Calculated properties

| crystal | symmetry | system | method | largest on-site spin moment [Bohr magnetons] |
|---|---|---|---|---|
| Mg2NiO3 | P-3m1 | - | DFT (PBEsol) | 1.554 |
| Ba2SrNBi | P4/mmm | neutral Sr vacancy (V_{Sr}), 30 atoms per supercell | HSEsol | 0.383 |
| vanadium niobium oxide VNbO4 | I4_1/a | (001)-oriented surface, 12.6-Å-thick slab | r2SCAN meta-GGA | 1.630 |
| barium nickel nitride Ba2NiN2 | I4/mmm | (001)-oriented surface, 18.9-Å-thick slab | optB86b-vdW+U | 1.272 |